Relaxed structures from a DFT study of the aqueous equilibrium [RuO(OH)4] + C2H5NO2 ⇌ [RuO3(C2H5NO2)(H2O)] + H2O; ligand, in any protonation state: glycinate

They can include metastable forms and fragments. Learned potentials proposed many of the starting structures.

A dissolved species (2 C, 7 H, 1 N, 6 O and 1 Ru atoms, triplet), relaxed in B3LYP-D4 in a continuum of water:
17
pbc="F F F"
Ru 0.781 0.078 1.189
N -0.832 0.948 0.173
C -0.913 0.76 -1.285
C -1.315 -0.655 -1.63
O -1.013 -0.966 -2.886
O -1.895 -1.4 -0.865
H -1.693 0.603 0.613
H -0.789 1.953 0.373
H 0.043 1.019 -1.756
H -1.689 1.426 -1.699
O 1.232 -0.872 -0.201
O 1.495 1.65 1.426
O 2.423 -0.872 2.267
O -0.302 -0.572 2.389
H -1.344 -1.86 -3.098
H 2.531 -0.505 3.163
H 3.28 -0.737 1.826

A dissolved species (2 C, 7 H, 1 N, 6 O and 1 Ru atoms, triplet), relaxed in B3LYP-D4 in a continuum of water:
17
pbc="F F F"
Ru -0.486 1.248 0.194
N 0.555 -0.623 0.608
C -0.311 -1.765 0.259
C -1.311 -1.38 -0.825
O -1.49 -0.104 -1.012
O -1.924 -2.239 -1.454
H 0.806 -0.639 1.601
H 1.433 -0.658 0.083
H -0.893 -2.058 1.145
H 0.28 -2.63 -0.07
O 0.854 2.275 1.163
O -1.491 1.012 1.551
O -1.107 2.545 -0.748
O 1.104 1.24 -1.431
H 0.892 2.003 2.096
H 1.067 0.494 -2.053
H 2.021 1.28 -1.108

A dissolved species (2 C, 7 H, 1 N, 6 O and 1 Ru atoms, triplet), relaxed in B3LYP-D4 in a continuum of water:
17
pbc="F F F"
Ru 1.004 -0.29 1.341
N -0.756 0.133 0.299
C -0.636 0.195 -1.163
C -1.955 0.531 -1.826
O -1.836 0.586 -3.149
O -2.993 0.728 -1.227
H -1.445 -0.578 0.568
H -1.112 1.024 0.662
H -0.281 -0.773 -1.545
H 0.106 0.956 -1.441
O 1.19 -1.803 0.496
O 1.757 1.157 0.725
O 2.824 -0.716 2.469
O 0.121 -0.242 2.842
H -2.697 0.807 -3.555
H 3.545 -0.106 2.229
H 3.164 -1.609 2.277

A dissolved species (2 C, 7 H, 1 N, 6 O and 1 Ru atoms, triplet), relaxed in B3LYP-D4 in a continuum of water:
17
pbc="F F F"
Ru -1.102 0.733 0.489
N -0.426 -1.166 -0.077
C 1.029 -1.365 -0.177
C 1.572 -0.736 -1.444
O 2.874 -0.465 -1.464
O 0.89 -0.54 -2.429
H -0.805 -1.825 0.612
H -0.867 -1.4 -0.974
H 1.526 -0.964 0.716
H 1.251 -2.444 -0.236
O 0.388 1.48 -0.02
O -1.27 0.198 2.138
O -1.831 2.719 1.017
O -2.447 0.597 -0.61
H 3.306 -0.634 -0.607
H -1.33 3.113 1.753
H -2.758 2.699 1.313

A dissolved species (2 C, 7 H, 1 N, 6 O and 1 Ru atoms, singlet), relaxed in B3LYP-D4 in a continuum of water:
17
pbc="F F F"
Ru -0.502 0.64 2.056
N 0.365 -0.299 -2.506
C 0.868 -1.385 -1.627
C 0.612 -1.107 -0.15
O 1.005 -1.93 0.681
O -0.01 -0.009 0.095
H -0.649 -0.159 -2.396
H 0.818 0.601 -2.296
H 0.368 -2.32 -1.913
H 1.947 -1.496 -1.797
O 1.154 0.819 2.345
O -1.553 -0.678 2.164
O -1.281 2.149 1.226
O -1.03 1.391 3.763
H 0.545 -0.515 -3.496
H -1.169 2.067 0.261
H -1.488 2.232 3.59

A dissolved species (2 C, 7 H, 1 N, 6 O and 1 Ru atoms, singlet), relaxed in B3LYP-D4 in a continuum of water:
17
pbc="F F F"
Ru -0.321 -0.634 0.47
N 0.622 1.219 -0.218
C 0.376 1.312 -1.67
C -0.814 0.469 -2.103
O -1.212 -0.486 -1.274
O -1.358 0.618 -3.185
H 1.624 1.231 -0.013
H 0.197 2.008 0.275
H 0.221 2.349 -1.995
H 1.247 0.915 -2.214
O 1.153 -1.322 -0.058
O -1.301 -2.271 0.807
O -1.312 0.436 1.362
O 0.698 -0.798 2.434
H 0.069 -0.769 3.177
H -1.067 -2.636 1.677
H 1.177 -1.64 2.527

A dissolved species (2 C, 5 H, 1 N, 5 O and 1 Ru atoms, singlet), relaxed in B3LYP-D4 in a continuum of water:
14
pbc="F F F"
Ru -0.251 0.765 -1.138
N -1.193 -0.25 0.544
C -0.134 -1.008 1.24
C 1.249 -0.47 0.92
O 1.362 0.294 -0.18
O 2.236 -0.737 1.571
H -1.951 -0.868 0.242
H -1.604 0.453 1.166
H -0.144 -2.054 0.894
H -0.277 -1.009 2.329
O -0.818 -0.487 -2.11
O 0.763 1.626 -2.551
O -0.949 2.191 -0.578
H 1.712 1.554 -2.349

A dissolved species (2 C, 7 H, 1 N, 6 O and 1 Ru atoms, singlet), relaxed in B3LYP-D4 in a continuum of water:
17
pbc="F F F"
Ru -0.359 -0.722 0.471
N 0.556 1.158 -0.184
C 0.343 1.255 -1.641
C -0.807 0.378 -2.111
O -1.196 -0.595 -1.3
O -1.326 0.52 -3.206
H 1.552 1.192 0.045
H 0.101 1.933 0.304
H 0.164 2.29 -1.962
H 1.24 0.891 -2.166
O 1.151 -1.369 -0.003
O -1.302 -2.384 0.778
O -1.408 0.322 1.329
O 0.537 -0.951 2.485
H 1.509 -0.988 2.443
H -1.077 -2.736 1.656
H 0.323 -0.195 3.062

A dissolved species with 12 outer waters (2 C, 31 H, 1 N, 18 O and 1 Ru atoms, triplet), relaxed in B3LYP-D4 in a continuum of water:
53
pbc="F F F"
Ru 0.395 -0.657 1.253
N -1.316 0.029 0.257
C -1.627 -0.632 -1.012
C -2.786 0.027 -1.733
O -3.145 -0.63 -2.807
O -3.3 1.067 -1.334
H -2.119 -0.067 0.913
H -1.181 1.034 0.105
H -1.871 -1.688 -0.828
H -0.75 -0.605 -1.676
O -0.221 -2.298 1.227
O 1.384 -0.1 -0.073
O 2.082 -1.348 2.326
O 0.025 0.413 2.575
H -3.913 -0.191 -3.328
H 2.676 -0.594 2.616
H 2.655 -1.958 1.756
O 3.511 -2.937 0.808
H 2.822 -3.263 0.183
H 4.127 -2.376 0.277
O 5.285 -1.245 -0.473
H 4.863 -0.368 -0.301
H 5.318 -1.325 -1.438
O 1.288 -3.808 -0.627
H 0.678 -3.311 -0.041
H 1.183 -3.394 -1.498
O -2.425 -2.79 2.837
H -2.877 -3.581 2.504
H -1.622 -2.7 2.277
O -3.511 -0.39 2.056
H -4.327 -0.535 1.556
H -3.232 -1.289 2.361
O -0.343 3.076 1.689
H -0.244 2.185 2.088
H -1.299 3.229 1.662
O -5.101 0.362 -4.179
H -4.801 0.658 -5.052
H -5.347 1.187 -3.687
O 3.66 0.7 2.947
H 3.875 0.919 2.004
H 4.501 0.432 3.348
O 3.385 3.502 -0.748
H 3.674 3.668 -1.658
H 2.422 3.272 -0.82
O 3.9 0.995 0.263
H 3.002 0.614 0.129
H 3.845 1.901 -0.13
O 0.796 2.611 -0.808
H 0.366 2.846 0.048
H 1.002 1.661 -0.7
O -5.475 2.395 -2.423
H -5.207 3.284 -2.702
H -4.68 2.009 -1.989

A dissolved species with 12 outer waters (2 C, 31 H, 1 N, 18 O and 1 Ru atoms, triplet), relaxed in B3LYP-D4 in a continuum of water:
53
pbc="F F F"
Ru 1.698 0.939 1.723
N 0.039 1.381 0.556
C 0.329 1.926 -0.773
C -0.915 2.05 -1.63
O -0.638 2.333 -2.877
O -2.045 1.895 -1.177
H -0.532 0.513 0.475
H -0.533 2.063 1.094
H 1.049 1.287 -1.298
H 0.785 2.923 -0.677
O 2.363 -0.076 0.464
O 2.137 2.613 1.785
O 3.377 0.508 3.017
O 0.657 0.254 2.96
H -1.467 2.291 -3.502
H 4.216 0.788 2.615
H 3.479 -0.476 3.228
O -4.438 2.387 -2.49
H -3.637 2.191 -1.952
H -5.044 1.65 -2.319
O -2.044 -0.609 -4.717
H -2.785 -1.204 -4.908
H -1.668 -0.933 -3.862
O -1.628 -0.954 0.321
H -1.185 -1.589 0.922
H -1.421 -1.244 -0.596
O -0.989 -1.56 -2.334
H -1.095 -2.519 -2.428
H -0.004 -1.423 -2.253
O -2.581 2.051 -4.503
H -3.387 2.152 -3.944
H -2.476 1.073 -4.631
O -1.459 3.337 2.072
H -1.348 2.924 2.962
H -2.404 3.259 1.874
O 2.303 -2.79 1.237
H 1.39 -2.793 1.611
H 2.395 -1.871 0.902
O 1.678 -1.272 -2.03
H 1.869 -0.808 -1.188
H 1.943 -2.206 -1.855
O -0.186 -2.316 2.308
H 0.076 -1.441 2.678
H -0.58 -2.809 3.043
O 3.552 -2.052 3.558
H 3.176 -2.457 2.735
H 4.464 -2.374 3.614
O -0.858 2.045 4.43
H -0.317 1.357 3.98
H -1.592 1.561 4.839
O 2.356 -3.873 -1.294
H 1.614 -4.482 -1.426
H 2.315 -3.619 -0.34

A dissolved species with 12 outer waters (2 C, 31 H, 1 N, 18 O and 1 Ru atoms, singlet), relaxed in B3LYP-D4 in a continuum of water:
53
pbc="F F F"
Ru 0.032 0.342 2.257
N 0.664 -0.098 -2.32
C 1.024 -1.374 -1.669
C 0.717 -1.373 -0.178
O 0.886 -2.406 0.485
O 0.323 -0.243 0.275
H -0.371 0.048 -2.308
H 1.085 0.721 -1.833
H 0.481 -2.196 -2.155
H 2.102 -1.553 -1.797
O 1.524 -0.33 2.669
O -1.529 -0.286 2.163
O 0.179 2.115 1.612
O -0.225 1.098 4.049
H 0.981 -0.093 -3.313
H 0.513 2.115 0.678
H -0.383 2.052 3.941
O 3.649 1.341 0.665
H 4.535 1.563 0.342
H 3.585 1.768 1.557
O 1.561 2.201 -0.814
H 1.75 3.064 -1.21
H 2.388 1.939 -0.328
O -2.133 0.149 -2.206
H -2.642 0.681 -1.532
H -2.632 0.223 -3.033
O 3.464 2.597 3.09
H 3.034 2.126 3.848
H 2.93 3.396 2.963
O -4.395 -1.054 0.814
H -5.273 -1.317 0.5
H -3.758 -1.592 0.282
O -1.64 -4.565 -1.866
H -1.547 -4.487 -2.828
H -0.718 -4.699 -1.53
O -2.416 3.116 1.475
H -2.394 4.021 1.129
H -1.473 2.843 1.539
O -2.432 -2.185 -0.686
H -2.187 -3.023 -1.142
H -2.273 -1.461 -1.329
O -3.611 1.375 -0.331
H -3.921 0.585 0.17
H -3.182 1.971 0.326
O 2.256 1.278 5.181
H 2.174 1.834 5.97
H 1.33 1.177 4.841
O 0.854 -4.84 -0.752
H 1.579 -4.885 -1.393
H 0.95 -3.956 -0.317
O 1.546 -0.189 -5.038
H 0.827 -0.017 -5.667
H 2.214 0.483 -5.247

A dissolved species with 12 outer waters (2 C, 31 H, 1 N, 18 O and 1 Ru atoms, singlet), relaxed in B3LYP-D4 in a continuum of water:
53
pbc="F F F"
Ru -0.255 -0.173 2.169
N -0.015 -1.689 -2.369
C 0.437 -2.689 -1.379
C 0.408 -2.176 0.053
O 0.828 -2.92 0.953
O -0.068 -1 0.222
H -0.985 -1.348 -2.172
H 0.614 -0.849 -2.379
H -0.212 -3.574 -1.441
H 1.462 -2.998 -1.624
O 1.437 -0.159 2.265
O -1.44 -1.347 2.438
O -0.917 1.409 1.386
O -0.474 0.651 3.91
H -0.013 -2.096 -3.311
H -0.876 1.395 0.387
H -1.049 1.451 3.869
O -3.593 1.723 1.782
H -3.928 2.431 1.21
H -2.624 1.67 1.591
O -0.702 3.886 -2.736
H -1.275 3.956 -3.514
H 0.191 3.65 -3.092
O 2.974 -4.516 0.416
H 2.723 -5.265 -0.146
H 2.128 -4.043 0.609
O 3.163 -0.036 -0.104
H 2.611 -0.174 0.686
H 3.499 -0.932 -0.354
O -2.374 2.722 4.152
H -2.956 2.479 3.401
H -2.055 3.612 3.937
O 4.18 -2.455 -0.948
H 3.768 -3.235 -0.499
H 3.945 -2.556 -1.883
O 1.831 3.068 -3.484
H 1.959 2.9 -4.43
H 1.827 2.174 -3.06
O -3.714 -0.837 0.586
H -3.81 0.064 0.97
H -3.026 -1.243 1.142
O 1.5 0.684 -2.153
H 2.106 0.468 -1.399
H 0.674 1.044 -1.743
O -0.908 1.583 -1.268
H -1.567 0.936 -1.612
H -0.999 2.423 -1.78
O -2.556 -0.536 -1.853
H -3.251 -0.562 -2.528
H -3.013 -0.671 -0.98
O 1.835 1.132 5.265
H 1.567 1.609 6.063
H 0.987 0.964 4.781
